Simulation summary

Formula; Symmetry; Method; Result
Ca3HfO32V12; C2/m; r2SCAN+U; "theoretical density 3.75 g/cc; energy relative to the most stable decomposition products 29 meV per atom"
Al2BiP; I-42d; r2SCAN+rVV10; "theoretical density 4.81 g/cc; energy relative to the most stable decomposition products 66 meV per atom; cohesive energy per atom 3.69 eV atom⁻¹"
Au2DySi2; I4/mmm; r2SCAN; "theoretical density 11.13 g/cc; energy relative to the most stable decomposition products 7 meV per atom; Fermi-level density of states 0.23 per eV per atom"
CsScSe2; R-3m; r2SCAN+rVV10; "theoretical density 4.85 g/cc; energy relative to the most stable decomposition products -28 meV per atom; cohesive energy per atom 4.46 eV atom⁻¹"
Cu16InNi47; I4/mmm; r2SCAN; "theoretical density 9.32 g/cc; energy relative to the most stable decomposition products 64 meV per atom; cohesive energy per atom 4.37 eV atom⁻¹; Fermi-level density of states 0.78 per eV per atom"
Bi2OSr3; Cmcm; r2SCAN+rVV10; "theoretical density 6.32 g/cc; energy relative to the most stable decomposition products 42 meV per atom; cohesive energy per atom 3.96 eV atom⁻¹; Fermi-level density of states 0.15 per eV per atom"
AlLi2Mg6; C2/m; r2SCAN; "theoretical density 1.68 g/cc; energy relative to the most stable decomposition products 31 meV per atom; cohesive energy per atom 1.92 eV atom⁻¹; Fermi-level density of states 0.32 per eV per atom"
Ti4WC4N; R-3m; r2SCAN; "theoretical density 7.25 g/cc; energy relative to the most stable decomposition products 51 meV per atom; cohesive energy per atom 7.19 eV atom⁻¹; Fermi-level density of states 0.33 per eV per atom"
BiMg2O4; C2/m; r2SCAN; "theoretical density 5.93 g/cc; energy relative to the most stable decomposition products 135 meV per atom; cohesive energy per atom 4.48 eV atom⁻¹"
AgIn3P2Se2; P-4m2; r2SCAN+rVV10; "theoretical density 5.26 g/cc; energy relative to the most stable decomposition products 12 meV per atom; cohesive energy per atom 3.37 eV atom⁻¹"
CrF48Ir7Mg8; R-3; r2SCAN; "theoretical density 5.24 g/cc; energy relative to the most stable decomposition products 1 meV per atom; cohesive energy per atom 4.28 eV atom⁻¹"
BF4In; Pnma; r2SCAN; "theoretical density 3.62 g/cc; energy relative to the most stable decomposition products -104 meV per atom; cohesive energy per atom 4.74 eV atom⁻¹"
Pb15SnTe16; Im-3m; HSEsol; "theoretical density 8.23 g/cc; energy relative to the most stable decomposition products 2 meV per atom"
AsBi2S2; C2/m; r2SCAN+D4; "theoretical density 7.14 g/cc; energy relative to the most stable decomposition products 15 meV per atom"
HfMgO3; R-3; r2SCAN+rVV10; "theoretical density 7.33 g/cc; energy relative to the most stable decomposition products 65 meV per atom; cohesive energy per atom 6.87 eV atom⁻¹"
Ca4ZrN4; P-1; r2SCAN; "theoretical density 3.35 g/cc; energy relative to the most stable decomposition products -7 meV per atom; cohesive energy per atom 5.01 eV atom⁻¹"
GaH2LaPt; P63/mmc; r2SCAN; "theoretical density 9.26 g/cc; energy relative to the most stable decomposition products -4 meV per atom; cohesive energy per atom 4.25 eV atom⁻¹; Fermi-level density of states 0.64 per eV per atom"
GaMg2Ru; Fm-3m; r2SCAN; "theoretical density 5.78 g/cc; energy relative to the most stable decomposition products 211 meV per atom; cohesive energy per atom 3.16 eV atom⁻¹; Fermi-level density of states 0.45 per eV per atom"
NaSmTe2; R-3m; r2SCAN+rVV10; "theoretical density 5.50 g/cc; energy relative to the most stable decomposition products -94 meV per atom"
B2HfTa; Amm2; r2SCAN+rVV10; "theoretical density 13.26 g/cc; energy relative to the most stable decomposition products 10 meV per atom; cohesive energy per atom 7.76 eV atom⁻¹; Fermi-level density of states 0.30 per eV per atom"
Y6Pd2C; C2/m; HSE06; "theoretical density 5.62 g/cc; energy relative to the most stable decomposition products 30 meV per atom"
In(IO3)2(OH)·H2O; P-1; r2SCAN+rVV10; "theoretical density 4.76 g/cc; energy relative to the most stable decomposition products 6 meV per atom; cohesive energy per atom 3.39 eV atom⁻¹"
Ag2CaIn; Fm-3m; r2SCAN; "theoretical density 7.17 g/cc; energy relative to the most stable decomposition products 31 meV per atom; cohesive energy per atom 2.87 eV atom⁻¹; Fermi-level density of states 0.41 per eV per atom"
CrMnZr; Pm; r2SCAN; "theoretical density 6.60 g/cc; energy relative to the most stable decomposition products 59 meV per atom; cohesive energy per atom 4.16 eV atom⁻¹; Fermi-level density of states 0.69 per eV per atom"